Computed values

PET-OMat-S (machine-learned potential) run on monoclinic ordered InP₀.₃₇₅Sb₀.₆₂₅ (space group Cm), Cm-ordered, unlike-pair fraction 42% finished: total energy minus that of the Cm configuration in which 54% of pairs are unlike = 5.059 meV per atom